First-principles data

KCrV₂O₇ [P2/c] / r²SCAN+U / Cr local moment: 2.38 μB / V local moment: 0.06 μB